{"compound": "CsRbHfSe3", "space_group": "C2/c", "method": "r²SCAN+rVV10", "ΔE_f [eV atom⁻¹]": -1.6}